With LAK on r2SCAN geometries, we obtain for a Zn atom (neighbours O at 1.96, 2.01 and 2.10 Å; nearest metal Ga at 2.71 Å; 1.61 Å from the defect) at an O vacancy (charge +1; the missing O was bonded to 1 In, 1 Ga and 2 Zn; nearest metals Zn at 1.6 Å, Ga at 1.9 Å, Zn at 2.3 Å, In at 3.0 Å and Ga at 3.2 Å) in InGaZnO$_4$ with an amorphous structure (remark: not checked against measurements; a learned potential made the glass; the structure isn't a minimum in HSE06; the isotropic part lacks core polarization; this form is never the stable one in HSE06) a ⁶⁷Zn Fermi contact coupling constant of 258 MHz, a principal ⁶⁷Zn HFCC (smallest in magnitude) of 248 MHz, a ⁶⁷Zn hyperfine tensor eigenvalue of second-largest magnitude of 251 MHz and a largest-magnitude principal value of the ⁶⁷Zn hyperfine tensor of 277 MHz. Calculations on Ag$_{i}$ diffusion in beta-gallium oxide (C2/m) (path: the lowest for long-range travel along one line, charge +1) with PBEsol (remark: not checked against measurements) yield a minimum eigenvalue of ΔP$_{ij}$ = P$_{ij}$(saddle) − ⟨P$_{ij}$(ground state)⟩, averaged over orientations, P being the elastic dipole tensor (positive for expansion) of -1.6 eV, a ΔP$_2$ (ΔP$_1$ ≤ ΔP$_2$ ≤ ΔP$_3$), principal values of the saddle-point elastic dipole minus the orientation-averaged ground-state dipole, positive = expansive of 0.0 eV and a highest principal value of the activation elastic dipole tensor (saddle point minus orientation-averaged ground state, positive for expansion) of 0.6 eV. With PBEsol (partly with r2SCAN force constants) + T-matrix, we obtain for the point defect P$_{B}$ in c-boron nitride (charge state +1, 1 unpaired electron) (remark: not checked against measurements; the defect's scattering is probably a little low; a weak resonance can come from the cell's size; leaves out scattering by the defect's spin or reorientation) a resonant frequency of phonon–defect scattering of 11 THz. With CCSD(T)//ωB97X-D3(BJ) (ωB97X-V for some structures), we obtain for the gas-phase proton-transfer reaction WF$_6$ + HCOOH → W(HCOO)F$_5$ + HF (remark: the same calculation in ωB97M-V missed its lab check on activation energies; its basis overbinds saddles with such heavy atoms, so the barrier is probably too low) an enthalpy of activation at 298 K (singlet pathway, from separated reactants) of 54.0 kJ mol⁻¹. With ωB97M-V//ωB97X-D3(BJ), we obtain for gaseous Mo(iPrCp)H⁺ (quartet, cation of: hydrido(isopropylcyclopentadienyl)molybdenum) (remark: a ground state's spin is unsure) an electronic energy difference E(doublet) − E(quartet) of 0.13 eV. Calculations on the gas-phase proton-transfer reaction AlF$_3$ + HCl → AlClF$_2$ + HF with CCSD(T)//ωB97X-D3(BJ) yield an enthalpy change of the reaction at 298 K of 26.4 kJ mol⁻¹. Calculations on the solid phase of RhF$_6$ (molecular crystal, space group Pnma, 4 formula units per primitive cell, hypothetical packing copied from the Ir analogue) with r2SCAN+rVV10//rev-vdW-DF2 (remark: the same calculation in rev-vdW-DF2 missed its lab check on differences between like compounds) yield a static sublimation energy without vibrational contributions of 55.1 kJ mol⁻¹ and a Δ$_{sub}$H at 298 K of 50.1 kJ mol⁻¹. Calculations on a Ga atom (bonded to 6 O; 3.55 Å from the defect) at interstitial H (charge -1; as H on metal; nearest metals Zn at 1.8 Å, In at 1.8 Å, Ga at 2.5 Å, Ga at 3.1 Å and In at 3.2 Å) in a-InGaZnO (In:Ga:Zn = 2:2:1) with r2SCAN (remark: not checked against measurements; a learned potential made the glass; usually not the lowest form at this charge; without the cell's charged background, about 0.2 eV higher per unit of positive charge; with the core hole its sign may differ) yield a Ga 1s binding energy shift without final-state effects, relative to the Ga average in the defect-free film of -0.10 eV and an initial-state Ga 1s core-level shift (CLS) from the same atom's binding energy in the pristine structure of -0.16 eV. Calculations on the aqueous cleavage of the Si-O bond of Si(OH)3-OAl(OH)3⁻ (a cluster model of a silicate of Al) by OH⁻ (with 3 extra explicit water molecules and 1 M etchant, via an associative route) with PBE0-D3(BJ)/SMD//B3LYP-D4 (remark: this method missed its lab check; the change with temperature is unreliable; continuum solvation is poor at so high a charge; the metal has fewer neighbors than in many solids, so may react far more easily than its film; the metal may hold too few waters; forms with a further bridge, which can be much lower, were left out) yield a base-10 logarithm of the per-bond Eyring rate in s⁻¹ at 80 °C and an etchant concentration of 1 mol L⁻¹ of -0.5. Calculations on a B atom (in BCl2; bonded to 2 Cl, and to O of the surface) of reacted BCl3 (split into BCl2 (on O and Ru) and Cl (on Ru)) on (2×2)-O/Ru(0001) (0.25 ML, hcp hollow) (areal coverage of 0.99 per square nanometer) with r2SCAN+rVV10 (remark: other products may be lower) yield a smallest bonded B–Cl distance of 1.75 Å, a longest B-Cl bond distance of 1.87 Å, a B–O bond length to the surface of 1.29 Å and a height h above the top non-H atom of the adsorbate-free slab of 1.8 Å. Calculations on an N atom (in C6H18HfMgN3O; bonded to 2 C and Hf; one of 2 alike) of the adsorbed product of the step Mg-O-H* + Hf(NMe2)4 → Mg-O-Hf(NMe2)3* + HNMe2 (earlier: MgCp2 binds at O-H and loses Cp as CpH, then H2O replaces the grafted group's Cp with OH, releasing CpH) on α-cristobalite SiO2(101) with 4.9 single silanols per nm² (coverage 0.61 per nm²) with r2SCAN on r2SCAN+rVV10 geometries (remark: the product may have lower forms) yield a net Bader charge of the nitrogen atom in the ground state of -1.32 e, a Bader charge of N with the core hole (hole charge included) of -1.20 e, an increase in the adsorbate's Bader electron population with the core hole (an overestimate of the charge transfer) of 0.05 and a full span of initial-state N 1s XPS shifts within the set of like atoms (highest − lowest) of 0.08 eV. With PBEsol on HSE06 geometries, we obtain for the point defect Fe$_{i}$ in α-gallium nitride (charge +1, spin 3/2, about C3v symmetry, nucleus: Ga with 4 N at 1.92 to 2.01 Å and 1 Fe at 2.53 Å, 2.53 Å from the atom with the most spin, mean of 3 alike) (remark: the isotropic part lacks core polarization) a gallium-69 contact hyperfine constant of -3.20 MHz and a Ga-69 dipolar hyperfine constant A$_{dip}$ (A∥ = A$_{iso}$ + 2A_dip) of -0.67 MHz. Calculations on SiHCl$_2$* → SiHCl* + Cl* on Ni(111) with optB88-vdW//rev-vdW-DF2 (remark: the same calculation in rev-vdW-DF2 missed its lab check) yield a reaction barrier measured from the adsorbed reactant of 0.04 eV. With scalar-relativistic r2SCAN, we obtain for an isolated pair of neutral N and Zn atoms (lowest electronic state found, relative to the separate atoms) (remark: not checked against measurements) a potential energy of interaction with the atoms 0.9 Å apart of 47.54 eV, a potential energy of interaction with the atoms 1 Å apart of 29.38 eV, a potential energy of interaction with the atoms 1.1 Å apart of 17.67 eV, a potential energy of interaction with the atoms 1.2 Å apart of 10.27 eV, a potential energy of interaction with the atoms 1.3 Å apart of 5.715 eV and a potential energy of interaction with the atoms 1.4 Å apart of 2.993 eV. With PBEsol + Landauer transport, we obtain for the asymmetric 48.2° grain boundary (5 -7 1)/(-1 -1 1) (Σ15) in bcc W (remark: the same calculation in r2SCAN missed its lab check) a specific resistance of 1.38 fΩ m², an electron reflection coefficient R (mean), (5 $\bar{7}$ 1) side incidence of 55.5 %, an electron reflection coefficient R (mean), ($\bar{1}$ $\bar{1}$ 1) side incidence of 56.2 % and a Landauer conductance per unit cross-sectional area of 0.4058 ×10¹⁵ S/m². Calculations on an isolated pair of neutral Be and Te atoms (lowest electronic state found, relative to the separate atoms) with scalar-relativistic r2SCAN (remark: not checked against measurements) yield a potential energy of interaction with the atoms 1.5 Å apart of 3.661 eV, a potential energy of interaction with the atoms 1.6 Å apart of 1.123 eV, a potential energy of interaction with the atoms 1.8 Å apart of -1.592 eV and a potential energy of interaction with the atoms 2 Å apart of -2.433 eV. Calculations on a Pbcn ZrO$_2$ (111) slab in vacuum (8 cation layers) (indexed with a = 5.0 Å, b = 5.6 Å, c = 5.2 Å, no adsorbates) with r2SCAN+rVV10 (remark: not checked against measurements; the Pbcn crystal isn't quite a minimum; it may have no barrier to the lower form; only metastable) yield a mean Bader charge of the cations in cation layer 1, counted inward from the surface and averaged over the two faces of 2.64 e, a mean Bader charge of the cations in cation layer 2, counted inward from the surface and averaged over the two faces of 2.69 e, a mean Bader charge of the cations in cation layer 3, counted inward from the surface and averaged over the two faces of 2.69 e and a mean Bader charge of the cations in cation layer 4, counted inward from the surface and averaged over the two faces of 2.69 e. Calculations on Cu_5 adsorbed on pristine β-Si$_3$N$_4$(0001) (not reacted with the substrate) with rev-vdW-DF2 (remark: the same calculation in r2SCAN+rVV10 missed its lab check; the program warned about an electronic state; the surface is metastable, as it has a lower form) yield an energy of the heaped or upright form less the flat-lying form of 0.28 eV. Calculations on a Cl atom (bonded to 3 Cu of the surface; one of 2 alike) of reacted CCl4 (split into CCl2 (on Cu) and 2 × Cl (on Cu)) on clean Cu(111) (areal coverage of 1.14 per square nanometer) with PBEsol ΔSCF on r2SCAN+rVV10 geometries (remark: its lab check passed, but had no case like this; other products may be lower) yield a Cl 2p3/2 core-level binding energy relative to E$_F$ (calibrated against one experimental peak) of 198.39 eV. With r2SCAN+rVV10, we obtain for P21/c ZrO$_2$ co-doped with 3.12% Ga and 3.12% Sc on the cation sublattice, charge-compensated by vacancies on 1.56% of O sites (no applied stress, one SQS realization with cell contents Zr$_{30}$GaScO$_{63}$) a tr(ε^S)/3 (static, relative) of 19.7, a smallest principal static relative permittivity, strain-clamped of 16.6, an intermediate principal static dielectric constant at constant strain of 20.7 and a largest principal static dielectric constant at fixed strain of 21.8. Calculations on LaPd5 (P6/mmm) (r2SCAN structure) with r2SCAN with spin–orbit coupling + Boltzmann transport with a constant mean free path (remark: the same calculation in r2SCAN missed its lab check) yield an ordinary R$_H$ (B ∥ a, B → 0, 295 K) of 2.25 ×10⁻¹⁰ m³/C, a low-field ordinary Hall coefficient R$_H$ at 295 K for B ∥ c of 3.33 ×10⁻¹⁰ m³/C and an ordinary Hall coefficient R$_0$ in the weak-field limit at 295 K, averaged over directions (negative for electron-like carriers) of 2.61 ×10⁻¹⁰ m³/C. With RPBE//rev-vdW-DF2, we obtain for the reaction TaCp(CO)4(g) + 3 Al(CH3)3(g) → Al3Ta(s) + CpH(g) + 5/2 C2H4(g) + 4 CO(g) + 4 CH4(g) (remark: this method missed its lab check, putting depositions too far uphill) an electronic contribution to the reaction energy of 1.87 eV, a reaction Gibbs energy at 200 °C with all gaseous species at partial pressures of 1 bar of -2.32 eV, a reaction Gibbs energy at 300 °C with all gaseous species at partial pressures of 1 bar of -3.14 eV and a reaction Gibbs energy at 400 °C with all gaseous species at partial pressures of 1 bar of -3.95 eV. Calculations on the aluminum adatom on graphene with r2SCAN+rVV10 yield a shortest distance to an C atom at the most stable adsorption site of 2.53 Å, an adatom height at the lowest-energy site, relative to the outermost atom of the clean surface of 2.08 Å, a Bader charge in the ground-state adsorption site of 0.84 e and an absolute Hirshfeld spin moment of the adatom at its most stable site of 0.00 Bohr magnetons. With scalar-relativistic MP2, we obtain for the carbon–silicon neutral-atom pair in isolation (lowest-lying state found, measured from the free-atom dissociation limit) (remark: not checked against measurements) a potential energy of interaction with the atoms 1.5 Å apart of -3.149 eV. Calculations on BH$_2$* → BH* + H* on Ir(111) with optB88-vdW//rev-vdW-DF2 (remark: the same calculation in rev-vdW-DF2 missed its lab check) yield a reaction barrier measured from the adsorbed reactant of 0.00 eV. Calculations on the point defect Si$_{Ti}$ in C54 titanium disilicide with PBEsol (remark: not checked against measurements) yield a relaxation volume of -0.2 Å^3, a slope of the defect formation energy versus biaxial strain in the (001) plane (tensile positive) of 54 meV/% and a formation energy change per unit tensile strain under [100] uniaxial stress of 44 meV/%. Calculations on the gas-phase reaction Ni(MeCp)(allyl) → Ni(allyl) + MeCp with PBE0-D3(BJ) yield a minimum Ni-C distance to the leaving ligand in the reactant of 2.059 Å, a max. Ni-C bond length, leaving ligand in reactant of 2.156 Å, a total Mayer-Wiberg bond order to the leaving ligand of 0.86, a q$_{Bader}$(LG), reactant (LG = leaving group) of -0.35 e and a ΔE$_{elec}$ for dissociation into unrelaxed fragments of 397 kJ mol⁻¹. Calculations on the transition state of the gas-phase reaction Hf(CH3O)(MeCp)2(CH3) + Si(NH2)4 → Hf(NHSi(NH2)3)(CH3O)(MeCp)(CH3) + MeCpH (singlet path; second reactant: a molecular model of an amino group; surface modeled: silicon nitride; MeCpH: 1-methylcyclopentadiene) with ωB97X-D3(BJ) (remark: another of the model's groups binds in the highest saddle, which may lie too low) yield a d(H–C) of the forming bond of 1.41 Å and a Mayer bond index for the forming H-C bond of 0.52. Calculations on an isolated pair of neutral Ar and Ba atoms (lowest electronic state found, head-on collision, by centre-of-mass energy) with scalar-relativistic LDA (remark: not checked against measurements) yield a minimum interatomic separation R$_{min}$ in a collision at 1000 eV of 0.598 Å and a minimum interatomic separation R$_{min}$ in a collision at 3000 eV of 0.4081 Å. Calculations on interstitial H in amorphous Ga-Zn oxide (Ga:Zn = 1:5) (150-atom sample no. 7) with r2SCAN + transition-state theory (remark: a learned potential made the glass; the activation energy is too high, to judge by measurements) yield an E$_a$(D) of the defect (q = +1, 100–400 °C) of 1.29 eV and a log10 of the Arrhenius prefactor of the diffusivity in cm²/s for charge +1 between 100 and 400 °C of -0.8. With HSE06, we obtain for an As dangling bond with two Ga and one Al back bonds near the interface between Al$_2$O$_3$ and As-terminated GaAs(001) (1.0 Å into the GaAs from interface 2, the lower As-terminated (001) face of GaAs against Al2O3, total charge +1, reaction: As-H + H on an anion → bare As + H2) (remark: one path at one site in one model; the bonds that change differ from those named; an end point may not be fully relaxed; more than one step, with one saddle converged; not checked against measurements) an activation energy for the reverse reaction, E$_a$,r of 2.12 eV. Calculations on an ordered monolayer of the carboxylic acid C7H6O2 (R-COOH → RCOO* + H*, R = phenyl, H* on a surface anion) on bare anatase TiO2(101) (2.58 molecules per nm², 1 per cell) with rev-vdW-DF2 (remark: not checked against measurements) yield a SAM formation energy per molecule vs the unfunctionalized surface and gas-phase precursor (negative if exothermic) of -1.51 eV and a ΔE$_{rxn}$ per unit area (vs uncoated surface + gas, negative if exothermic) of -3.9 eV/nm².